First-principles data

DFT (PBEsol) predicts that Ti substituting for W in delta-WN in P-6m2 (1 in 18) has a DOS near E_F (about ±0.4 eV) of 0.481 states/eV per atom. r2SCAN meta-GGA gives neutral Si(i) in Ti8PdSi2Sb4 in C2, no. 5 (30-atom cell) a DOS near E_F (about ±0.4 eV) of 0.690 states/eV per atom. r2SCAN meta-GGA gives Sr2CoAuN in P4/mmm, no. 123 a lattice parameter a of 5.401 angstrom and a lattice parameter c of 3.522 angstrom. MACE-MPA-0 (machine-learned potential) gives the (10-10) face of CsMgBr3 (caesium magnesium bromide) in P63/mmc, no. 194 (19.6 Å film) a surface energy σ of 0.09 J m-2. OFR2 gives the (0 1 0) face of Ga4BNP4 in Cm, no. 8 (5.4 Å film) a computed smallest valence-to-conduction band gap at the same k-point of 0.688 eV. DFT-LDA predicts that the (0 0 1) face of wolframite indium orthotantalate in P2/c, no. 13 (10.3 Å film) (remark: doubtful: it includes the strain energy of another functional's geometry) has a surface energy σ of 1.64 J m-2. r2SCAN meta-GGA gives Ti2Ta2Co3RuAl8 in Fmm2, no. 42 a DOS near E_F (about ±0.4 eV) of 0.626 states/eV per atom and an E_mix (ref. TiTaCo2Al4 and TiTaRu2Al4, both P4mm) of 6.316 meV per atom. r²SCAN+rVV10 gives a 2D slab of TeO3 (tellurium(VI) oxide) in C2/m, no. 12 (1 layer) an E_vac − E_CBM of 6.18 eV. r2SCAN meta-GGA predicts that the (100) surface of HfNb5C4 in C2/m (13.2 Å film) has a work function Φ of 4.24 eV. MACE-MPA-0 (machine-learned potential) gives the (110) surface of Ir2InGa in P4/mmm (10.5 Å film) a surface energy σ of 1.36 J m-2. r2SCAN meta-GGA predicts that Sc3CuO6 in P-1, no. 2 has a ΔE_f of -3.04 eV/atom. PBEsol+SOC predicts that the (100) surface of YbMn2Ge2 in I4/mmm (7.8 Å film) (remark: 4f moments left out) has a net spin moment of 0.89 μB/atom. HSE06 hybrid DFT predicts that Sn6Ge12Si29P in P1, no. 1 has a computed maximum bandgap in the neighbourhood of the Fermi energy of 0.661 eV and a computed HOMO-LUMO energy gap ΔE_HL of 0.000 eV. optB86b-vdW predicts that the (10-10) face of VCu2 in P6/mmm, no. 191 (7.2 Å film) (remark: doubtful: it includes the strain energy of another functional's geometry) has a surface energy σ of 2.53 J m-2. r2SCAN meta-GGA predicts that the (1 0 0) face of Hf5CN4 in C2/m, no. 12 (13.9 Å film) has an average distance from each atom to its closest neighbor of 2.187 angstrom, a vertical distance between the film's topmost and bottommost nuclei of 12.66 angstrom and a shortest interatomic distance d_min of 2.020 angstrom. r2SCAN meta-GGA gives MoRu4Al3 in P4/mmm, no. 123 a DOS near E_F (about ±0.4 eV) of 0.389 states/eV per atom. HSE06 hybrid DFT predicts that the (0001) face of Pd2Ag7 in P-31m, no. 162 (6.9 Å film) has a work function Φ of 4.45 eV. DFT (PBEsol) predicts that Ge(Ga) (next to 6 Ga and 6 Ta) in Ta3MoGa2C2 in P3m1, no. 156 (1 in 8) has a DOS near E_F (about ±0.4 eV) of 0.424 states/eV per atom. DFT-LDA gives neutral V(Y) (site 1 of 2) in Y3Sc2InN6 in P-3m1, no. 164 (48-atom cell) (remark: doubtful: the moment doesn't fit the electron count, so bands are partly filled on this k-mesh) a total spin moment per cell of 0.879 μ_B and a highest spin magnetic moment among all atomic sites of 0.114 μ_B. MS-B86bl gives Cu(Al) in CsCl-type ruthenium monoaluminide (1 in 16) a DOS near E_F (about ±0.4 eV) of 0.794 states/eV per atom. HSE06 hybrid DFT predicts that neutral Vac(V) in SrBiVO5 in P-1, no. 2 (32-atom cell) has an average nearest-neighbor outward relaxation at the defect site of -0.398 angstrom and a maximum atomic displacement in the host lattice of 1.656 angstrom. r2SCAN meta-GGA gives Cd(Au) in Ba2Au in P-3m1, no. 164 (1 in 9) a ΔE_sub of 1.50 eV. HSE06 hybrid DFT gives TiNb3C2N2 in I4/mmm, no. 139 (remark: doubtful: it includes the strain energy of another functional's geometry) a ΔE_f of -1.04 eV/atom. r²SCAN+rVV10 gives Nb3WCo2 in P4/mmm, no. 123 a net spin moment of 0.55 μB/atom.